1. indium arsenide, (110) film, roughly 9 Å in thickness, outermost As sites occupied by P: PBEsol valence band maximum below the vacuum level 5.12 eV
2. orthorhombic hafnium germanate (100) surface (space group Cmmm), 6.6 Å slab: HSE06@PBE valence band maximum below the vacuum level 9.32 eV
3. orthorhombic In<sub>2</sub>Al<sub>3</sub>PAs<sub>4</sub> (010) surface (space group Imm2), 8.2 Å slab: PBE valence band maximum below the vacuum level 5.01 eV
4. zinc-blende HgSe (space group F-43m), (110) surface, 19.9 Å film: HSE06+D3(BJ) valence band maximum below the vacuum level 5.80 eV; vs expt.: HgSe (F-43m): ionisation energy 5.8 eV (photoelectric threshold)
5. CdI2-type germanium diiodide (space group P-3m1), sheet, 1-layer-thick film: rev-vdW-DF2 valence band maximum below the vacuum level 6.04 eV
6. hexagonal TiSSe (space group P6<sub>3</sub>mc), sheet, number of layers: 4: LDA (remark: doubtful) valence band maximum below the vacuum level 6.09 eV
7. monoclinic ordered Sn<sub>0.5</sub>Ge<sub>0.5</sub>S (010) surface (space group Cm), 3.9 Å slab: revPBE valence band maximum below the vacuum level 4.78 eV
8. trigonal HfPt<sub>2</sub>S<sub>6</sub> (space group P-31m), sheet, 1-layer-thick film: rVV10 valence band maximum below the vacuum level 6.28 eV
9. MgHgZnTe3 (space group P3m1), (11-20) surface, 9.0 Å film: HSE06 valence band maximum below the vacuum level 5.77 eV
10. magnesium telluride, (10-10) film, roughly 12 Å in thickness, outermost Te sites occupied by Se: PBE valence band maximum below the vacuum level 5.82 eV
11. barium chloride, (001) film, slab thickness of about 9 Å: optB88-vdW valence band maximum below the vacuum level 7.10 eV
12. MgCdHg2Br8, sheet: PBEsol valence band maximum below the vacuum level 7.07 eV
13. ordered In<sub>0.5</sub>Al<sub>0.5</sub>P, (11-20) film, approx. thickness: 8 Å, orientation: {110} (parent cubic basis), substitution: Sb for outermost P: optB88-vdW valence band maximum below the vacuum level 5.35 eV
14. trigonal ordered Mg<sub>0.5</sub>Cd<sub>0.5</sub>Se (11-20) surface (space group P3m1), 4.3 Å slab: LDA valence band maximum below the vacuum level 6.38 eV
15. monoclinic CuGaSSe (010) surface (space group Cc), 3.8 Å slab: PBEsol valence band maximum below the vacuum level 5.72 eV
16. WSeTe (space group P-3m1), sheet, 4 layers: HSE06@PBE valence band maximum below the vacuum level 4.33 eV
17. trigonal GeSiCSn (11-20) surface (space group P3m1), 7.4 Å slab: RPBE valence band maximum below the vacuum level 4.46 eV
18. orthorhombic Cd<sub>3</sub>SSe<sub>2</sub> (010) surface (space group Imm2), 12.7 Å slab: PBE valence band maximum below the vacuum level 5.81 eV
19. MnP<sub>2</sub>SnSe<sub>4</sub>S<sub>2</sub>, sheet: r²SCAN valence band maximum below the vacuum level 5.17 eV
20. orthorhombic OsSnS (100) surface (space group Pmn2<sub>1</sub>), 7.6 Å slab: PBE valence band maximum below the vacuum level 4.30 eV
21. CuPt-ordered GaAlAs2 (space group R3m), (11-20) surface, 14.0 Å film: r²SCAN valence band maximum below the vacuum level 5.39 eV
22. rhombohedral Li<sub>2</sub>NbBiO<sub>6</sub> (11-20) surface (space group R-3), 7.8 Å slab: LDA valence band maximum below the vacuum level 7.28 eV
23. Sb4Se3Te3, sheet: r²SCAN (remark: doubtful) valence band maximum below the vacuum level 5.09 eV
24. monoclinic HfSn<sub>3</sub>S<sub>8</sub> (space group C2/m), sheet, 1-layer-thick film: PBE valence band maximum below the vacuum level 6.90 eV
25. trigonal HfSiC<sub>2</sub> (11-20) surface (space group P3m1), 6.6 Å slab: PBEsol valence band maximum below the vacuum level 3.88 eV
26. WZ aluminum arsenide (10-10) surface, 13.9 Å slab: revPBE valence band maximum below the vacuum level 5.16 eV; vs expt.: AlAs (F-43m): ionisation energy 6 eV
27. Janus SnSSe (space group P3m1), sheet, number of layers: 4: PBE+D3 (remark: doubtful) valence band maximum below the vacuum level 6.30 eV
28. orthorhombic Ge<sub>2</sub>N<sub>2</sub>O (010) surface (space group Cmc2<sub>1</sub>), 11.7 Å slab: PBE+D3 valence band maximum below the vacuum level 6.62 eV
29. zinc blende gallium nitride (110) surface, 15.9 Å slab: PBE valence band maximum below the vacuum level 5.63 eV; vs expt.: GaN (P63mc): ionisation energy 7.5 eV (p-type; sum of electron affinity and band gap)
30. wurtzite Si<sub>0.5</sub>Ge<sub>0.5</sub> (10-10) surface, film thickness: 10.1 Å, termination: H: HSE06@PBE valence band maximum below the vacuum level 4.75 eV
31. rhombohedral B<sub>2</sub>NP (11-20) surface (space group R3m), 8.6 Å slab: LDA valence band maximum below the vacuum level 4.98 eV
32. trigonal Ga<sub>2</sub>AlP<sub>3</sub> (11-20) surface (space group P3m1), 3.9 Å slab: PBE valence band maximum below the vacuum level 5.74 eV